First-principles data

Mo (space group #229), ordered substitutional alloy with Zr occupying 1/16 of the Mo sites, uncharged Mo<sub>15</sub>Zr ordered cell, symmetry Pm-3m
functional: RPBE
average lattice constant a (per host unit cell): 3.196 Å